Calculated properties

* gaseous Mn(OH)(Me-amd)⁺, cation of: (N,N'-dimethylacetamidinato)(hydroxo)manganese: ωB97M-V//ωB97X-D3(BJ) multiplicity of the electronic ground state 5
* SnF4(001), reaction Sn(THF)* + THF(g) → Sn(THF)2* at a top Sn atom (originally bonded to 6 F), 1.65 nm² cell: ωB97M-V//r2SCAN+rVV10 (remark: not checked against measurements; a state may be metastable) ΔE of ligand uptake -0.48 eV
* gallium(III) nitride (GaN), germanium–iron defect pair (Ge_Ga–Fe_Ga), charge +1, spin 5/2, about Cs symmetry, nucleus: N with 3 Ga at 1.94 to 1.95 Å and 1 Fe at 1.95 Å, 1.95 Å from the atom with the most spin, mean of 2 alike: HSE06 smallest-magnitude principal value of the ¹⁴N hyperfine tensor 3.72 MHz, intermediate-magnitude principal value of the ¹⁴N hyperfine tensor 3.91 MHz, largest-magnitude principal value of the ¹⁴N hyperfine tensor 6.88 MHz, core polarisation term of the ¹⁴N isotropic HFCC -1.63 MHz
* diffusion of the pair of substitutional Al and a vacancy on Ni sites in bulk MnP-type NiSi: r2SCAN (remark: not checked against measurements; a path might leave an antisite behind) migration energy barrier 2.23 eV
* amorphous In-Ga-Zn-O (In:Ga:Zn = 5:1:3), O atom (of those within 4 Å) whose 1s level changes most at interstitial H (charge -1): LAK on r2SCAN geometries (remark: such values missed their lab check; a learned potential made the glass; some sites include a lasting rearrangement of the glass; most sites probably have a lower form) mean magnitude of the ¹⁷O quadrupolar coupling constant C_Q over 24 sites 3.04 MHz, minimum magnitude of the ¹⁷O quadrupolar coupling constant C_Q over 24 sites 0.74 MHz, upper end of the range of ¹⁷O C_Q magnitudes across 24 sites 5.37 MHz, SD (1σ) of abs(C_Q) for ¹⁷O over 24 sites 1.38 MHz, unsigned ¹⁷O QCC (C_Q), avg. of the 3 O(2 In, 1 Zn) sites 4.36 MHz, unsigned ¹⁷O QCC (C_Q), avg. of the 5 O(2 In, 2 Zn) sites 2.06 MHz
* CHCHCCHCHCHCC* dissociation to CHCHCCCHCHCC* + H* at the (100) surface of rhodium: harmonic transition-state theory on r2SCAN+rVV10//rev-vdW-DF2 (remark: the same calculation in rev-vdW-DF2 missed its lab check on barriers; a much lower path may exist) lg(k_fwd/s⁻¹) at 200 °C 2.4, lg(k_fwd/s⁻¹) at 300 °C 4.4, lg(k_fwd/s⁻¹) at 400 °C 5.9, log10 of the backward rate constant in site⁻¹ s⁻¹ at 300 °C and unit coverages 4.3
* HfZrO4 [Pc], C on O's site next to Y on Hf's site, an ordered alloy, in its lowest form at each charge: r2SCAN (remark: not checked against measurements) lowest principal value of the force dipole tensor at defect charge q = +1, Fermi level at the top of the valence band (positive when it dilates the crystal) 8.4 eV, elastic dipole tensor, middle principal component, q = +1, E_F at VBM, positive if the defect expands the lattice 16.0 eV, maximum principal elastic dipole, charge +1, E_F − E_VBM = 0 (positive for expansion) 22.9 eV
* bare β-Si3N4(10-10), surface N atom (bonded to 3 Si; 2.0 Å below the adsorbate-free surface's top heavy atom) beside reacted ZrCl4 (split into Cl2Zr (on N and Si) and 2 × Cl (on Si)), coverage 0.76 per nm²: r2SCAN+rVV10 (remark: other products may be lower) min. N-Si bond distance 1.75 Å, longest N-Si bond distance 1.78 Å
* beta-silicon carbide, magnesium incorporated on the silicon sublattice, net spin 3 μB at charge +1 and 2 μB at charge 0: DD-r2SCAN (remark: such values missed their lab check) ΔE_rel at q = +1, initial geometry q = 0 0.33 eV, Huang–Rhys factor for lattice relaxation after the charge-state change 0 → +1, evaluated in charge state +1 5.0, effective harmonic phonon energy of the q = +1 potential energy curve in the +1/0 configuration coordinate diagram 57 meV, ΔE_rel at q = 0, initial geometry q = +1 0.37 eV, Huang–Rhys factor for lattice relaxation after the charge-state change +1 → 0, evaluated in charge state 0 5.3, effective harmonic phonon energy of the q = 0 potential energy curve in the +1/0 configuration coordinate diagram 63 meV
* Si2N2O [Cmc21], Al on Si's site next to Al on Si's site, charge +1, spin 3/2, about C1 symmetry, nucleus: Al with 1 O at 1.68 Å and 3 N at 1.80 to 1.90 Å, part of the defect, 1.86 Å from the atom with the most spin: DD-PBE0 on HSE06 geometries Voronoi spin population of the atom 0.001 electrons
* corundum (aluminum oxide), fluorine–calcium defect pair (F_O–Ca_Al), charge +2, spin 1, about C1 symmetry, nucleus: Ca with 1 F at 2.10 Å and 5 O at 2.14 to 2.28 Å, part of the defect, 4.06 Å from the atom with the most spin: HSE06 (remark: the sign means little, as η is near 1) ⁴³Ca quadrupolar coupling constant C_Q 1.87 MHz, EFG asymmetry (V_xx − V_yy)/V_zz 0.90
* clean (2×2) adatom-reconstructed Si(111) surface, with rest atoms, after uptake of 3.9 F atoms/nm², removal of one surface atom as SiF4(g), 1.53 nm² cell: RPBE//r2SCAN+rVV10 (remark: not checked against measurements; an upper bound) lowest-energy removal cost among the sites examined, any ligands taken off the surface 3.15 eV
* polar o-ZrO2 with 6.25% of the cations replaced by Ce, (001) film at +3% biaxial strain, one quasi-random Zr30Ce2O64 cell, uniform polarization reversal with the polar and spacer layers swapping roles: r2SCAN+rVV10 mean anion displacement relative to the cations 0.466 Å, anion effective charge Z_eff averaged over its displacement -1.81 e
* Ru interstitial in a-WO3, charge +4, mean over cells' lowest sites: r2SCAN (remark: a learned potential made the glass) Bader partial charge of ruthenium 1.98 e, total spin moment of the cell 2 μ_B
* heavily C-doped GaAlAs2 (P-4m2) with 6.25% substitution on the Al sublattice (6.8×10²⁰ cm⁻³), ordered alloy, periodic array of neutral dopants, at the undoped r2SCAN lattice, no spin-orbit coupling: LAK on r2SCAN geometries (remark: not checked against measurements) conduction electron group velocity as a fraction of the undoped band's at the filling level for one electron per dopant atom, corrected for folding by the dopant superlattice 0.88, spectral weight of the unfolded conduction band at the hypothetical E_F for n = N_dopant 79 %, C contribution to the conduction band at the energy reached by filling it with one electron per dopant 5.6 %, replaced-atom character of the undoped conduction band at the energy corresponding to a filling of one electron per dopant 1.0 %
* otherwise hydrogen-terminated diamond(110), reaction SiH2(g) → SiH2* (addition to dangling bonds; the Si atom bridges the two sites) at two bonded surface atoms (bare C and bare C), 1.07 nm² cell: ωB97M-V//r2SCAN+rVV10 (remark: not checked against measurements; a structure isn't fully relaxed) energy of reaction, from isolated reactants to product -3.36 eV
* gaseous InCl2(NEt2), name: dichloro(diethylamido)indium: binary-encounter-Bethe (BEB) theory on Hartree-Fock orbitals with an ωB97M-V threshold (remark: this method missed its lab check) maximum of the total ionization cross section σ_ion(E) for electron collisions 22.1 Å²
* CHOH on O-precovered Ru(0001) (9.8 O/nm²), 1.02 nm² cell: rev-vdW-DF2 (remark: this method missed its lab check on clean surfaces) ΔE_form with CH4, H2O and H2 gases as the energy reference 1.32 eV
* polar o-Hf0.5Zr0.5O2 with 12.5% of the cations replaced by Ti, (001) film at -2% biaxial strain, one quasi-random Hf14Zr14Ti4O64 cell, uniform polarization reversal with oxygen crossing the cation planes, through Pbcm: r2SCAN+rVV10 (remark: this method missed its lab check; real films switch at far lower fields) intrinsic coercive field for forward switching, from the steepest slope of the energy path 12.9 MV/cm, ideal coercive field from the steepest point of the switching energy profile, backward 12.8 MV/cm
* CHC adsorbate on the CoAl(110) slab with mixed Al–Co termination and a pre-existing O adlayer of 6.6 atoms/nm², 0.91 nm² cell: rev-vdW-DF2 net charge of the adsorbed species by Bader analysis -1.27 e, adsorption-induced work function change -0.23 eV, largest harmonic frequency of the adsorbed species 3107 cm-1
* non-crystalline Ga-Zn oxide of metal composition Ga:Zn = 1:2, O atom (bonded to 1 Ga and 2 Zn; 3.41 Å from the defect) at an O vacancy (charge +2; the missing O was bonded to 1 Ga and 3 Zn; nearest metals Ga at 2.1 Å, Zn at 2.3 Å, Zn at 2.4 Å, Zn at 2.5 Å and Zn at 3.2 Å): r2SCAN (remark: such values missed their lab check; a learned potential made the glass) ¹⁷O C_Q 4.70 MHz, electric-field-gradient (EFG) asymmetry η 0.53
* 2H-tungsten disulphide [P6_3/mmc], vacancy–carbon defect pair (V_W–C_S), 2H polytype, at the measured lattice, charge -2, C1 symmetry, local vibrational mode: the highest of 4: r2SCAN harmonic vibrational wavenumber 783 cm-1, harmonic vibrational wavenumber after ¹²C → ¹³C isotopic substitution of the defect's C 755 cm-1
* the reaction MoOCl4* → MoCl4* + O* on Si-terminated tetragonal MoSi2(112) precovered with 6.5 CH3 per nm², 1.24 nm² cell: harmonic transition-state theory on optB88-vdW//rev-vdW-DF2 (remark: the same calculation in rev-vdW-DF2 missed its lab check on clean surfaces' barriers; the surface itself rearranges; the layer rearranges into a higher form than its reference, and a lower one may exist; an adsorbed state may be short-lived; the layer has a lower arrangement that the search missed; the saddle has no imaginary mode on a rigid slab; may include a further rebuilding of the surface; may be too fast, as any rise to the separated fragments isn't counted) lg(k_fwd/s⁻¹) at 200 °C -1.5, lg(k_fwd/s⁻¹) at 300 °C 1.1, lg(k_fwd/s⁻¹) at 400 °C 3.0
* bare Re(0001) surface, ordered monolayer of the thiol C10H5F17S (R-SH → RS* + ½ H2, R = 1H,1H,2H,2H-perfluorodecyl): rev-vdW-DF2 (remark: this kind of calculation missed its lab check) surface density that minimises the energy per adsorbed molecule (2.54, 3.05 and 3.81 compared) 3.05 molecules/nm²
* hydroxylated hexagonal La2O3(0001), with 10.0 OH per nm², band of the bend of OH bonded to three La (mixed with the bend of OH bonded to two La; the 3rd highest in wavenumber of 3 such; 5 modes per cell) at the reacting site before the step O-H* + MoO2Cl2 → O-MoO2Cl* + HCl, 1.2 nm² cell: PBEsol (remark: not checked against measurements; one of several forms of this termination; less sure, as it couples to atoms that were held; rough, from few k-points) infrared intensity per cell, sum of the two in-plane polarizations 780 km/mol
* 2-atom Pd cluster on a free-standing MoS2 monolayer with 1/16 of the top-layer S atoms removed, lowest form found, unreacted with the surface: r2SCAN+rVV10 (remark: this method missed its lab check; the flat form isn't level) per-atom atomisation energy of the adsorbed cluster into gas-phase atoms, leaving the clean slab 3.63 eV
* non-crystalline In-Zn oxide of metal composition In:Zn = 5:1, O atom (neighbours Zn at 2.02 Å (which has 4 O), In at 2.09 Å (6 O), In at 2.21 Å (6 O), In at 2.29 Å (6 O)), defect-free, quenched sample 6: LAK ΔSCF on r2SCAN geometries (remark: not checked against measurements; a learned potential made the glass) O 1s chemical shift in binding energy, referenced to the average of all O sites in the defect-free film -0.47 eV
* S-for-Mo substitution at the coincidence interface of N-terminated wurtzite AlN(000-1) on tetragonal MoSi2(110), substituting for Mo 1.4 Å from the interface plane, one solute atom per 0.71 nm², matched at 4:9 surface cells, rotated by 0.1°, AlN strained by -2.8% and -3.1%: r2SCAN (remark: not checked against measurements; an idealized interface, with no sites tried inside the AlN; may depend strongly on the coverage; the solute relaxes over 1 Å off that site) energy of the segregated solute minus that of the solute on a substitutional site in bulk MoSi2 -3.98 eV
* c-boron nitride, vanadium incorporated on the boron sublattice, net spin 0 μB at charge +2 and 1 μB at charge +1: HISS (remark: this method missed its lab check) charge-state transition level (+/2+) referenced to the VBM 0.27 eV, charge-state transition level (+/2+) under the CBM 6.38 eV
* amorphous In-Ga-Zn-O (In:Ga:Zn = 2:1:2), Zn atom (bonded to 4 O; 3.45 Å from the defect) at interstitial H (charge -1; as a hydroxyl; nearest metals Zn at 2.6 Å, In at 2.6 Å, In at 2.9 Å, In at 2.9 Å and In at 3.0 Å): LAK on r2SCAN geometries (remark: such values missed their lab check; a learned potential made the glass; it may ionize in a larger cell; metals trap two of the electrons, and in HSE06 such forms are almost never as stable as charge +1) C_Q(⁶⁷Zn) 23.0 MHz
* N_Si near the HfO2/Si(001) interface, 1.8 Å into the Si from interface 1, the upper (001) face of Si against HfO2: TASK (remark: one site in one model; a metastable level in HSE06; includes a wider rearrangement of the stack; its rebonding leaves an atom further out short of a bond; the same calculation in HSE06 missed its lab check) Fermi energy relative to the Si VBM at which charge states -2 and -3 are equally stable 0.32 eV
* bare Ir(111), C atom (bonded to 3 H and C; one of 4 alike) of intact adsorbed Hf(NEtMe)4, coverage 0.63 per nm²: RPBE ΔSCF on r2SCAN+rVV10 geometries (remark: its lab check passed, but had no case like this; the hole is probably overscreened in this small cell; a charge-transfer final state, so the main line may lie higher) C 1s core-level binding energy (CLBE, Fermi-level reference, aligned to one measured peak) 285.15 eV